RuIr3O8 (R-3), -2.4% biaxial strain in the (0001) plane by MACE-MPA-0 (machine-learned potential) => total energy per atom referenced to zero strain 17.76 meV per atom, average in-plane stress (tensile positive) -12.16 GPa
Y2Sc2InN5 (I4/mmm), +1% biaxial (001) strain at constant perpendicular cell length by SevenNet-l3i5 (machine-learned potential) => total energy per atom referenced to zero strain 3.100 meV per atom, average in-plane stress (tensile positive) 3.638 GPa
ordered Zr0.25Ti0.75O2 (C222), biaxial ε∥ = -1.2%, (100) plane by PBEsol => total energy per atom referenced to zero strain 2.399 meV per atom, average in-plane stress (tensile positive) -2.455 GPa
Na2Cu4S3 (C2/m), +1.2% biaxial strain in the (010) plane by SevenNet-0 (machine-learned potential) => total energy per atom referenced to zero strain 1.017 meV per atom, average in-plane stress (tensile positive) 0.823 GPa
Cd2HgSeTe2 (P3m1), biaxial ε∥ = +0.75%, (0001) plane by PBEsol => total energy per atom referenced to zero strain 0.718 meV per atom, average in-plane stress (tensile positive) 0.524 GPa
strontium lanthanum gallate (SrLaGaO4) (I4mm), +1.5% biaxial (110) strain at constant perpendicular cell length by PBEsol => total energy per atom referenced to zero strain 6.027 meV per atom, average in-plane stress (tensile positive) 5.036 GPa
NiAs-type manganese(II) telluride, biaxial ε∥ = -2%, (0001) plane by PET-OMat-S (machine-learned potential) (remark: doubtful: it relaxed to a cell whose proportions differ from the given one's by over 8%) => total energy per atom referenced to zero strain 2.836 meV per atom, average in-plane stress (tensile positive) -0.677 GPa
ordered Cd0.5Zn0.5Te (R3m), biaxial ε∥ = -3%, (0001) plane by SevenNet-0+D3(BJ) (machine-learned potential) => total energy per atom referenced to zero strain 11.65 meV per atom, average in-plane stress (tensile positive) -2.019 GPa
In3GaPSb3 (Pmm2), biaxial ε∥ = +2.25%, (001) plane by MACE-MPA-0 (machine-learned potential) => total energy per atom referenced to zero strain 5.366 meV per atom, average in-plane stress (tensile positive) 1.179 GPa
cubic perovskite strontium titanium oxide, -3% biaxial (111) strain at constant perpendicular cell length by PBEsol => total energy per atom referenced to zero strain 32.92 meV per atom, average in-plane stress (tensile positive) -15.47 GPa
ordered Hg0.5Zn0.5Se (P3m1), biaxial ε∥ = +1%, (0001) plane by r2SCAN => total energy per atom referenced to zero strain 1.415 meV per atom, average in-plane stress (tensile positive) 0.902 GPa
ordered PtS0.5Se1.5, ultrathin sheet, ε_biax = -2% in plane by PET-OMAD-S (machine-learned potential) => total energy per atom referenced to zero strain 7.524 meV per atom, average in-plane stress σ2D (+ tensile, − compressive) -1.608 N/m